Calculated properties

| Formula | Symmetry | Method | Remark | Result |
|---|---|---|---|---|
| RhCrLi₄O₆ | P1, no. 1 | r2SCAN+U | - | me* (19° from [11̄1̄]) 5.0 m_0; me* (7° from [101]) 13 m_0; me* (16° from [011̄]) 26 m_0 |
| Ta2Ni3S8 | Pbam | r2SCAN | - | hole effective mass along [100] 2.4 m_0; c-axis hole effective mass 2.5 m_0; hole effective mass along the b axis 3.0 m_0 |
| Yb₂EuSbBr₃ | P4/mmm, no. 123 | r2SCAN+rVV10 | - | Yb 4f electron count per atom (filled states) 13.9; centre of gravity of the occupied Yb 4f states with respect to the Fermi energy -0.24 eV; Sb 5s electron count per atom (filled states) 1.3; centre of gravity of the occupied Sb 5s states with respect to the Fermi energy -9.66 eV; Sb 5p electron count per atom (filled states) 3.9; centre of gravity of the occupied Sb 5p states with respect to the Fermi energy -2.66 eV |
| Au₃Pt₂Sr | P6/mmm, no. 191 | r2SCAN | - | calculated bandgap 0.00 eV |
| In₆Ni₆Ca | Immm, no. 71 | r2SCAN | - | ħω_p 3.72 eV; r.m.s. Fermi speed 3.73 ×10⁵ m/s; interconnect figure of merit ρλ 15.7 ×10⁻¹⁶ Ω m²; minimum plasma energy ħω_p 2.62 eV; Drude plasma energy (maximum over directions) 5.13 eV; figure of merit ρλ along the optimal transport axis 9.31 ×10⁻¹⁶ Ω m² |
| Zn₆NbTi | P4/mmm, no. 123 | r2SCAN | metallic, and in good metals electrons carry most of the heat | electronic thermal conductivity from the Wiedemann–Franz law at 300 K 31 W m⁻¹ K⁻¹; K/μ 1.89; longitudinal wave speed cL 5.22 km/s; shear-wave speed cs 2.91 km/s; mean sound speed 3.24 km/s; θ_Debye 393 K; glass limit of κ_lat 1.0 W m⁻¹ K⁻¹ |
| MgCuAgZn | F-43m | r2SCAN | - | volume 15.1 A^3/atom |
| BaSr2Pd9 | R-3m | r2SCAN | - | reflectance at 450 nm 48 %; reflectance at 550 nm 56 %; reflectance at 633 nm 53 %; reflectance at 650 nm 53 % |
| AgCu₄La₅ | P4/mmm, no. 123 | r2SCAN | - | imaginary part of the interband dielectric function at 0.5 eV 35; imaginary part of the interband dielectric function at 0.75 eV 26; imaginary part of the interband dielectric function at 1 eV 20; imaginary part of the interband dielectric function at 1.25 eV 16; imaginary part of the interband dielectric function at 1.5 eV 16; imaginary part of the interband dielectric function at 2 eV 14 |
| Mn₂Si | Pnma, no. 62 | r2SCAN | - | local magnetic moment on Si -0.15 Bohr magnetons |
| Cr₄InAuS₈ | F4̄3m, no. 216 | r2SCAN | - | shear modulus 36.8 GPa; modulus of elasticity in tension 97.7 GPa; Poisson's ratio 0.33; ρ_calc 4.84 g/cm^3; bulk modulus of elasticity 93.3 GPa; universal anisotropy index A^U 0.30 |
| Rh3Zn7 | C2/m | r2SCAN | - | ħω_p 4.79 eV; r.m.s. Fermi speed 6.75 ×10⁵ m/s; interconnect figure of merit ρλ 15.5 ×10⁻¹⁶ Ω m²; minimum plasma energy ħω_p 3.73 eV; Drude plasma energy (maximum over directions) 5.60 eV; figure of merit ρλ along the optimal transport axis 11.8 ×10⁻¹⁶ Ω m² |
| TaHS₂ | R3m, no. 160 | r2SCAN+rVV10 shifted to the HSE06 gap | - | long-wavelength refractive index 2.97; ion-clamped dielectric constant 8.84; optical constant n at 589 nm 3.21; birefringence Δn at long wavelengths 0.330; refractive-index anisotropy at 589 nm 0.435; Vd 10 |
| U₂CmO₆ | Cc, no. 9 | r2SCAN+U | - | E_VBM − E_VBM(opposite spin) 2.60 eV; opposite-spin conduction band edge above the CBM 0.39 eV |
| Al₃Pd₂Eu | P6/mmm, no. 191 | r2SCAN | - | nearest-neighbour Pd–Al distance 2.59 Å; nearest-neighbour Eu–Pd distance 3.02 Å |
| NiMn₂Sb₆ | P3̄1m, no. 162 | r2SCAN | - | average volume of manganese atoms by Bader partitioning 13.7 Å³; average volume of nickel atoms by Bader partitioning 15.2 Å³; average volume of antimony atoms by Bader partitioning 27.9 Å³ |
| ordered W₀.₅Mo₀.₅Se₁.₅S₀.₅ | P6̄m2, no. 187 | r2SCAN+rVV10 shifted to the HSE06 gap | - | RI at 589 nm (polarization ⊥ c) 4.86; nc(589 nm) 3.31 |
| TlMnAs3S6 | P31c | r2SCAN with spin–orbit coupling | - | MAE per unit volume -0.11 MJ/m³; magnetocrystalline anisotropy energy -0.19 meV per magnetic atom |
| AuRhTa₂ | I4/mmm, no. 139 | r2SCAN | - | electronic density of states N(EF) with SO coupling 0.59 per eV per atom |
| Ca7Cu17O24 | Pmm2 | r2SCAN+U | - | nearest-neighbour Cu–O distance 1.88 Å; nearest-neighbour Ca–O distance 2.20 Å |
| SrGdCuTeS2 | Cmcm | r2SCAN+rVV10 shifted to the HSE06 gap | - | calculated E_onset − Eg 0.94 eV; energy at which direct absorption first reaches 10 per micrometre 3.09 eV; direct-transition absorption coefficient α(589 nm) 0.51 per μm; η_max of an ideal 0.5 μm thick solar cell (direct transitions only) 12.8 % |
| CrGaF₆ | R3̄, no. 148 | r2SCAN+U | - | density-of-states mass of conduction electrons 3.0 m_0; 300 K effective density of conduction-band states NC 1.3e+20 cm⁻³; spacing of the two lowest conduction bands in the spin channel of the CBM 0.52 eV; energy separation to the opposite-spin conduction band minimum 0.94 eV; hole eff. mass 6.6 m_0; hole DOS mass mdh 7.7 m_0 |
| U₂TlCs₃Te₆ | C2/m, no. 12 | r2SCAN+rVV10 | - | mean net atomic charge of Cs from Bader analysis 0.76 e; mean net atomic charge of Tl from Bader analysis 0.42 e; mean net atomic charge of U from Bader analysis 1.77 e; mean net atomic charge of Te from Bader analysis -1.04 e |
| SnGe2Te3 | P-3m1 | r2SCAN+rVV10 | - | nearest-neighbour Ge–Te distance 2.99 Å; nearest-neighbour Sn–Te distance 3.12 Å |
| NiCoScB₂ | I4̄m2, no. 119 | r2SCAN | - | volume 10.0 A^3/atom |
| Cr₈N | P4₂/mnm, no. 136 | r2SCAN | - | Vzz at the N nucleus -1.95 ×10²¹ V/m²; (Vxx − Vyy)/Vzz at the N site 0.36; absolute value of the nuclear quadrupole coupling constant of nitrogen 0.964 MHz; position of the highest-frequency peak in the nitrogen NQR spectrum 0.810 MHz |
| V₂ZrF₈ | C2/m, no. 12 | r2SCAN+U | - | Zr 4d electron count per atom (filled states) 1.5; occupied Zr 4d band center relative to the valence band maximum -7.54 eV; V 3d electron count per atom (filled states) 3.4; occupied V 3d band center relative to the valence band maximum -0.83 eV; F 2p electron count per atom (filled states) 5.6; occupied F 2p band center relative to the valence band maximum -6.39 eV |
| IrCs₂Cl₂F₄ | I4/mmm, no. 139 | r2SCAN+rVV10 | - | nearest-neighbour Ir–F distance 1.93 Å; nearest-neighbour Ir–Cl distance 2.34 Å; nearest-neighbour Cs–F distance 3.25 Å |
| Cs₃SbO₃ | P2₁3, no. 198 | r2SCAN+rVV10 | - | absolute value of the nuclear quadrupole coupling constant of oxygen 4.90 MHz; position of the highest-frequency peak in the oxygen NQR spectrum 1.46 MHz |
| V₅MnI₁₂ | C2/m, no. 12 | r2SCAN+U+rVV10 | - | calculated band gap with SOC 2.65 eV |
| C₂₀H₁₆Br₂CuN₈O₈ | P1̄, no. 2 | r2SCAN+rVV10 | - | volume 10.2 A^3/atom |
| AcSbOSe2 | P4/nmm | r2SCAN+rVV10 | - | nearest-neighbour Ac–O distance 2.46 Å; nearest-neighbour Sb–Se distance 2.53 Å |